HSE06 gives Mo on the Ti site in rutile TiO2 in P42/mnm (charge +1, spin 1/2, about Cs symmetry, nucleus: Ti with 6 O at 1.91 to 2.02 Å, 2.99 Å from the atom with the most spin, mean of 2 alike) (remark: hardly checked against measurements for such a metal; its structure isn't quite that of the measured centre) a ⁴⁷Ti isotropic hyperfine coupling constant of -9.17 MHz and an A_dip(⁴⁷Ti) (A∥ = A_iso + 2A_dip) of 0.33 MHz.

r2SCAN predicts that Ti migration by the vacancy mechanism in Nb4N3 in I4/mmm (on Nb's site, paired with a vacancy of Nb, rich limits set by the pure elements or spontaneous vacancies, ignoring other compounds) (remark: this method missed its lab check; diffusion in real samples may be far faster) has an activation energy of diffusion with equilibrium vacancies, Nb-rich of 5.17 eV and an activation energy of diffusion with equilibrium vacancies, N-rich of 3.54 eV.

r2SCAN gives a recoiling Al atom in cubic AlSb in F-43m (E_PKA = 14.3 eV, single run, coordination 4 Sb, 144-atom box, 0 K, recoil angle ≈3° to [100] and 53° to a PKA-to-neighbor bond vector, impact parameter b = 2.0 Å for Sb 4.7 Å ahead) (remark: not checked against measurements; run without spin, though a magnetic state lies lower) a stored energy of the relaxed damage of 4.79 eV.

ωB97M-V/SMD//B3LYP-D4 gives the aqueous SiF3-OSi(OH)3 + OH⁻ reaction (Si–O cleavage, SiO2 cluster model) (1 further explicit water, etchant at 1 mol/L, associative path) (remark: this method missed its lab check; with so few waters the separated reactants lie too high, so the etchant seems too reactive) a relative free energy of the product complex (PC) at 25 °C, with the sum of the isolated reactants set to zero of -109.4 kJ mol⁻¹.

PBEsol predicts that the band of the umbrella of CH3 bonded to C (one mode per cell) at the reacting site after the step O-SiMe3* + ZnEt2 → O-ZnEt* + SiMe3Et (earlier: SiMe3(NMe2) binds at O-H and loses NMe2 as HNMe2) on hydroxylated α-Al2O3(0001) slab bearing 15.3 bridging OH per square nanometer of surface (cell area 1.4 nm²) (remark: not checked against measurements; another conformer than in r2SCAN+rVV10; the product may have lower forms) has an infrared intensity per cell for polarization perpendicular to the surface of 1.1 km/mol.

r2SCAN+rVV10 predicts that a T-phase (P4mm) PbTiO3 (001) layer between two grounded Ag (001) contacts (16 cation layers, TiO2 at the bottom and PbO at the top, fcc Ag coherently strained to the film, ideal abrupt interfaces, single-domain, P ↑ spontaneously reversed from P ↓, layers numbered upward from the bottom) (remark: not checked against measurements; the electrode is strained by up to 5.0%) has a cation–anion polar displacement along the film normal in cation plane 7 of 0.27 Å, a cation–anion polar displacement along the film normal in cation plane 8 of 0.35 Å, a cation–anion polar displacement along the film normal in cation plane 9 of 0.27 Å, a cation–anion polar displacement along the film normal in cation plane 10 of 0.35 Å, a cation–anion polar displacement along the film normal in cation plane 11 of 0.27 Å and a cation–anion polar displacement along the film normal in cation plane 12 of 0.35 Å.

harmonic transition-state theory on r2SCAN+rVV10//rev-vdW-DF2 predicts that the reaction AlH3(N(CH3)3)* → AlH3* + N(CH3)3* on Al-terminated RuAl(100) precovered with 1.9 chd per nm² (1.61 nm² cell, chd: 1,3-cyclohexadiene) (remark: the same calculation in rev-vdW-DF2 missed its lab check on clean surfaces' barriers; only an estimate, as no saddle converged; may be too fast, as any rise to the separated fragments isn't counted) has a log10(k1/s⁻¹), forward step, T = 200 °C of 2.6, a log10(k1/s⁻¹), forward step, T = 300 °C of 4.7, a log10(k1/s⁻¹), forward step, T = 400 °C of 6.1 and a log10 of the reactive uptake coefficient at 300 °C, excluding site blocking by the layer of 0.0.

PBE0-D3(BJ) on r2SCAN+rVV10 geometries gives the reaction Al-O + H2S → Al-SH + H-O of one molecule with one Al-O bond in amorphous LaAlO3 network (at one 1.8 Å bond picked for a low transition state and for a low product, with the attacked Al bonded to 4 O, and the leaving O to 1 Al and 2 La at angles of 105° and 107° to the bond) (remark: a learned potential made the glass) a theoretical supercell bandgap at the Γ point prior to insertion of the molecule of 6.00 eV.

r2SCAN+rVV10 gives Pr-substituted polar orthorhombic HfO2 with Pr on 6.25% of cation sites and 1.56% of the O sites vacant to compensate it (no applied stress, one quasirandom Hf30Pr2O63 supercell, single-domain homogeneous reversal by way of the T phase (P4_2/nmc)) (remark: the tetragonal structure is distorted; 4f levels left out) a V‡ per cation site of 33.81 Å³ and a theoretical Eg (at the transition state) of 4.73 eV.

r2SCAN on r2SCAN+rVV10 geometries gives an N atom (bonded to 2 C and Ti) of intact adsorbed Ti(NMe2)4 on clean W(110) surface (coverage = 0.88/nm2) (remark: at best metastable, as a reacted form is lower) a N Bader charge (ground state) of -1.23 e.

ωB97M-V/SMD//B3LYP-D4 predicts that Ge–O bond cleavage in the germanium silicate cluster model GeF3–OSi(OH)3 by aqueous H2O2 with the reagent's O–O bond left intact (associative pathway, 3 additional explicit waters, etchant concentration 1 mol/L) (remark: this method missed its lab check) has a reactant-complex free energy at 25 °C, referenced to the free reactants of 18.5 kJ mol⁻¹, a ΔG(INT1, adduct) at 25 °C relative to separated reactants of -22.6 kJ mol⁻¹, a ΔG‡(TS2) with respect to the separated reactants for Ge–O bond formation at 25 °C of -10.1 kJ mol⁻¹, a ΔG(separated reactants → adduct Int2) at 25 °C of -33.5 kJ mol⁻¹, a Gibbs free energy change at 25 °C from the separated reactants to the third transition state (2 H transfers) of -10.9 kJ mol⁻¹ and a Gibbs free energy of the third intermediate (adduct) relative to the separated reactants at 25 °C of -22.3 kJ mol⁻¹.

HISS predicts that V_O with added N near the a-HfO2/a-SiO2 interface (model 2) (within non-crystalline HfO2, 1.0 Å from interface no. 1) (remark: one site in one model; a lower structure may be missing; not checked against measurements) has a nitrogen binding energy (positive when bound, relative to the free atom) for a charge-conserving reaction at q = +2 of 1.99 eV and a binding energy Eb referenced to an isolated N atom, positive for a bound state, for the Fermi level at the middle of the amorphous HfO2 band gap of 3.95 eV.

PBEsol predicts that Zn-substituted polar orthorhombic Hf0.5Zr0.5O2 with Zn on 3.12% of cation sites and 1.56% of the O sites vacant to compensate it ((001) thin film, in-plane biaxial strain 0%, one Zr16Hf15ZnO63 quasirandom supercell, homogeneous ferroelectric switching with the path passing through the tetragonal polymorph) (remark: not checked against measurements) has a ferroelectric switching barrier of 46.3 meV per formula unit, a total energy change on polarization reversal with the dopant configuration frozen of 9.1 meV per formula unit and a spontaneous polarization Ps (half the switched charge along c) of 50.1 μC/cm².

HISS predicts that H interstitial near the Si3N4–Si(111) interface (2.4 Å into Si from interface 1, q=+1 bonding 1 Si, q=-1 bonding 1 Si, EF at VBM(Si), H2 molecule reservoir) (remark: one site in one model; not checked against measurements) has a formation energy (q = +1) of -0.58 eV, a formation energy (q = 0) of 1.33 eV and a formation energy (q = -1) of 2.60 eV.

r2SCAN+rVV10 gives the ligand transfer F* + In(CH3)3 → CH3* + InF(CH3)2, which hands CH3 to a top Si atom (originally bonded to 3 N and 1 F) on (0001)-oriented β-Si3N4 with a mixed surface termination of F (6.0 per nm²) and NH (6.0 per nm²) (1.50 nm² surface cell) a Bader charge of the reacting Si atom at the transition state of 3.18 e, a Bader charge of the reacting F atom at the transition state of -0.89 e, a Bader charge of the reacting In atom at the transition state of 1.38 e and a Bader charge of the reacting C atom at the transition state of -0.61 e.

RPBE on r2SCAN geometries gives Rh diffusing by the vacancy mechanism in hexagonal WC in P-6m2 (substitutional on the C site, paired with a C vacancy, chemical potentials limited by the elemental phases or spontaneous vacancy formation, competing compounds neglected) (remark: the same calculation in r2SCAN missed its lab check; an upper bound; diffusion in real samples may be far faster) an activation energy of diffusion with equilibrium vacancies, W-rich of 4.46 eV and an activation energy of diffusion with equilibrium vacancies, C-rich of 4.86 eV.

HSE06 on r2SCAN geometries predicts that a Ga atom (bonded to 4 O; 3.16 Å from the defect) at interstitial H (charge +1; as a hydroxyl; nearest metals Ga at 2.5 Å, Ga at 2.6 Å, Ga at 2.6 Å, Ga at 3.1 Å and Ga at 3.2 Å) in amorphous In-Ga-Zn oxide (In:Ga:Zn = 1:4:1) (remark: such values missed their lab check; a learned potential made the glass) has a C_Q(⁷¹Ga) of 18.8 MHz.

LDA gives Zn-substituted polar orthorhombic ZrO2 with Zn on 3.12% of cation sites and 1.56% of the O sites vacant to compensate it (ε = -2% (biaxial), (001) film, Zr31ZnO63 SQS supercell, uniform P reversal, oxygen moving across the cation planes via a Pbcm structure) (remark: not checked against measurements) a total energy change on polarization reversal with the dopant configuration frozen of 0.0 meV per formula unit and a spontaneous polarization Ps (half the switched charge along c) of 65.1 μC/cm².

optB88-vdW//rev-vdW-DF2 predicts that H2 adsorbed on Ir(111) already carrying 5.8 N adatoms per square nanometre (surface cell area 1.03 nm²) (remark: the same calculation in rev-vdW-DF2 missed its lab check on clean surfaces; a stray imaginary mode, so a lower structure may lie near) has a binding energy to the surface (negative if bound) of -0.09 eV and an adsorption energy difference from the bare surface (positive if weaker) of -0.03 eV.

r2SCAN on r2SCAN+rVV10 geometries gives a C atom (in a molecule with no bond to the surface; bonded to 3 H and N; one of 10 alike) of intact adsorbed Ta(NMe2)5 on (101)-oriented α-cristobalite SiO2 with a single-silanol surface concentration of 4.9 × 10¹⁴ cm⁻² (coverage = 0.61/nm2) (remark: at best metastable, as a reacted form is lower) a C Bader charge (ground state) of 0.47 e, a Bader charge on core-ionised C, counting the hole's positive charge of -0.75 e, a ΔN_Bader of the adsorbate (core-hole state minus ground state, overestimates charge transfer) of 0.04 and an initial-state C 1s CLS range over like atoms (max − min) of 0.44 eV.

r2SCAN predicts that an O atom (bonded to 3 Ga at 1.83 to 1.91 Å) (the higher in coupling of 2 such) in amorphous In-Ga oxide (In:Ga = 1:5) (defect-free, quenched sample 7) (remark: such values missed their lab check; a learned potential made the glass) has a ¹⁷O quadrupolar coupling constant C_Q of 5.20 MHz and an EFG tensor asymmetry of 0.34.

harmonic transition-state theory on rev-vdW-DF2 gives the reaction Ti(CH3CH(CH2)O)* → Ti* + CH3CH(CH2)O* on Si/Ti-terminated C54-TiSi2(131) (axes a < b < c) (remark: this method missed its lab check on barriers) a log10(k1/s⁻¹), forward step, T = 200 °C of 2.7, a log10(k1/s⁻¹), forward step, T = 300 °C of 4.3, a log10(k1/s⁻¹), forward step, T = 400 °C of 5.5 and a log10(k_rev/s⁻¹) at 300 °C, per site at unit coverages of 8.9.

HSE06 on r2SCAN geometries gives heavily doped AlAs (F-43m) with 3.12% substitution of As by Ge ([Ge] = 6.8×10²⁰ cm⁻³) (periodic dopants in charge state q = 0, undoped lattice parameters from r2SCAN, w/o SOC) (remark: not checked against measurements; the mass is rough, as the band is strongly mixed) a Fermi velocity relative to that of the undoped band, corrected for supercell zone folding of 1.02.

PBE0-D3(BJ)/SMD//B3LYP-D4 with 12 explicit outer waters predicts that the solution equilibrium [TiO(C2H3O2)(OH)3(H2O)]^2- + C2H4O2 <=> [TiO(C2H3O2)2(OH)2]^2- + 2 H2O with water as the solvent (ligand, in any protonation state: acetate) (remark: not checked against measurements, and ωB97M-V/SMD's mean absolute error on binding constants is 2.5 log units) has a base-10 logarithm of the equilibrium constant at 25 °C of 3.7.

r2SCAN predicts that a Cl interstitial in hexagonal TiB2 in P6/mmm (Cl absorbed from Cl2 gas into its preferred site, coordinated to 1 B and 3 Ti) (remark: not checked against measurements) has a dissolution energy neglecting zero-point vibrations of 12.04 eV and an E_sol (with ZPE) of 12.12 eV.

r2SCAN + one-dimensional multiphonon theory with HSE06 coupling gives Au on the Zr site in monoclinic ZrO2 (total magnetic moment 1 μB for q = +2 and 0 μB for q = +1, metastable configuration at q = +1) (remark: one charge would lose its carrier to a band; the host also self-traps holes; from an extrapolated curve; such values missed their lab check badly, and real capture can be far faster) a direct multiphonon-emission cross section for valence-band hole capture at 300 K, q = +1 of 6.9e-24 cm².

harmonic transition-state theory on r2SCAN+rVV10//rev-vdW-DF2 gives the reaction (CH3)2NNH2* → CH3N(CH2)NH2* + H* on Rh(111) precovered with 2.5 Me-amd per nm² (1.57 nm² cell, Me-amd: N,N'-dimethylacetamidinate) (remark: the same calculation in rev-vdW-DF2 missed its lab check on clean surfaces' barriers; any barrier to entering the layer is left out; the slab's lower magnetic state isn't used; may be too fast, as any rise to the separated fragments isn't counted) a log10 of the reactive uptake coefficient at 300 °C, excluding site blocking by the layer of 0.0.

r2SCAN+rVV10//rev-vdW-DF2 predicts that the reaction AlCpCl* → Al(Cp)* + Cl* on Al/Cu-terminated θ-CuAl2(101) (remark: the same calculation in rev-vdW-DF2 missed its lab check; the top lies below the separated reactants or products) has a forward barrier Ea,fwd, referenced to the adsorbed reactant of -0.04 eV.

r2SCAN+rVV10 predicts that dangling bond on a germanium atom with two Ge and one O nearest neighbors, in the vicinity of the GeO2/Ge(001) interface (0.9 Å into the Ge from interface 1, total charge 0, reaction: among the atoms of Ge-H + HCl, a step that breaks Ge-H and O-H and forms Ge-Cl and H-H) (remark: one path at one site in one model; a more direct path may be much lower; not checked against measurements) has an ETS − EIS of 1.13 eV.

r2SCAN gives the N-terminated rock-salt TaN(111) / C54 TiSi2(001) junction (order: bottom to top, matched surface cells: 7:3, maximum strain: 0.3%, rotation of close-packed rows from the preceding crystal's: 18°, axis convention: a < b < c) (remark: an idealized interface; a layer is distorted or partly rebuilt) a net Bader charge per unit area of the lower TaN of -7.5 e/nm² and a Bader-partitioned net charge per unit area of the upper TiSi2 of 7.5 e/nm².

PBEsol ΔSCF on r2SCAN geometries predicts that a complex of a Si antisite on the C site and Ti on the Si site in 4H-SiC in P63mc (4H polytype, charge 0, on the C site with 4 Si at 1.89 Å and the Si site with 4 C at 1.88 to 1.89 Å, atom: Si with 3 Si at 2.17 to 2.18 Å and 1 Ti at 2.35 Å, part of the defect) (remark: such values missed their lab check; the frozen core may make Si's shifts 10 to 20% too large) has a Si 2p core-level binding energy shift relative to the average over Si sites in the perfect crystal of -2.96 eV.

r2SCAN ΔSCF on r2SCAN+rVV10 geometries gives an O atom (bonded to C; one of 2 alike) of intact adsorbed CoCp(CO)2 on bare GaAs(110) (coverage 0.74 per nm²) (remark: not checked against measurements) an initial-state part of the O 1s shift (relative to O bonded to C in gaseous CoCp(CO)2) of 1.37 eV.